Calculated properties

formula; system; theory; remark; vertical level above valence band of Si (charge -1 to 0) [eV]; relaxation energy after the vertical transition (charge -1 to 0) [eV]; mass-weighted displacement ΔQ between the charge states (0/-1) [amu^½ Å]
H interstitial near the SiO₂–Si(111) interface; 9.0 Å into the Si from interface 2, bonded to 2 Si at charge +1, bonded to 1 Si at charge -1; hybrid DFT (HSE06); "one site in one model; a metastable level; this method missed its lab check; includes rebonding"; 0.33; 0.36; 5.4
H interstitial near the Al₂O₃–Si(001) interface; 3.7 Å into the Si from interface 1, the upper (001) face of Si against Al2O3, bonded to 2 Si at charge +1, bonded to 1 Si at charge -1; hybrid DFT (HSE06); "one site in one model; this method missed its lab check; includes rebonding"; 0.33; 0.48; 5.8